[DFT (PBEsol)] interstitial F at the Σ3 (112)[1-10] symmetric tilt grain boundary in CsCl-type IrAl, one solute atom per 0.88 nm² (remark: not checked against measurements): lowest segregation energy relative to an interstitial site in bulk IrAl (negative = favored) = -2.03 eV
[DFT (PBEsol)] tetragonal titanium monoaluminide (No. 123), oxygen atoms inserted at random interstitial positions, 5.9 for every 100 atomic sites of the perfect crystal: shortest O–O distance = 2.74 angstrom, minimum O–Al nearest-neighbor distance = 1.82 angstrom, minimum O–Ti nearest-neighbor distance = 2.02 angstrom, shortest Al–Al distance = 2.70 angstrom, minimum Al–Ti nearest-neighbor distance = 2.61 angstrom, shortest Ti–Ti distance = 2.74 angstrom
[HSE06 on r2SCAN+rVV10 geometries] Mg/Ti co-substituted AlN in the layered hexagonal phase, kept flat, with cation-site fractions of 8.33% and 8.33%, respectively, εxx = εyy = +3% referred to the wurtzite phase's (0001) plane, one SQS realization, Al40Mg4Ti4N48 (remark: this method missed its lab check): calculated VBM–CBM gap (counting any defect levels) = 2.29 eV
[rev-vdW-DF2] Ag_2 adsorbed on TMS-functionalized α-cristobalite SiO2(101) (2.4 O-TMS and 2.4 OH groups per nm²), before reaction with the surface (remark: the same calculation in r2SCAN+rVV10 missed its lab check; may include a change of the surface itself; an atom lies within the surface; the flat form isn't level): energy change on going from the flat-lying to the heaped or upright form = -0.01 eV